* Co2IrNiSe8 (space group P2/m), 193Ir Mössbauer parameters: DFT-r2SCAN quadrupolar splitting for Ir 1.22 mm/s, V_zz(Ir) 7.15 ×10²¹ V/m², asymmetry parameter η of the Ir EFG tensor 0.83
* Ba3CaIr2O9 (space group C2/c), 193Ir Mössbauer spectrum: DFT-r2SCAN quadrupolar splitting for Ir 3.23 mm/s, V_zz(Ir) 21.0 ×10²¹ V/m², asymmetry parameter η of the Ir EFG tensor 0.03
* Y3Au3Bi4 (space group I-43d), 197Au Mössbauer spectrum: r²SCAN+rVV10 quadrupolar splitting for Au 0.09 mm/s, V_zz(Au) 0.85 ×10²¹ V/m², asymmetry parameter η of the Au EFG tensor 0.00
* As4AuCu3Sr2 (space group P-4m2), 197Au Mössbauer parameters: DFT-r2SCAN quadrupolar splitting for Au -0.07 mm/s, V_zz(Au) -0.67 ×10²¹ V/m², asymmetry parameter η of the Au EFG tensor 0.00
* AuCa2FeN (space group P4/mmm), 197Au Mössbauer parameters: DFT-r2SCAN quadrupolar splitting for Au -0.21 mm/s
* Au2GaTi3 (space group P4/mmm), 197Au Mössbauer parameters: DFT-r2SCAN quadrupolar splitting for Au -2.03 mm/s, V_zz(Au) -19.2 ×10²¹ V/m², asymmetry parameter η of the Au EFG tensor 0.00
* BaIr4Sn6 (space group I-42m), 193Ir Mössbauer parameters: DFT-r2SCAN quadrupolar splitting for Ir 1.42 mm/s, V_zz(Ir) 9.01 ×10²¹ V/m², asymmetry parameter η of the Ir EFG tensor 0.39
* TaNiAu (space group Imm2), 197Au Mössbauer spectrum: DFT-r2SCAN quadrupolar splitting for Au 0.69 mm/s, V_zz(Au) 6.23 ×10²¹ V/m², asymmetry parameter η of the Au EFG tensor 0.49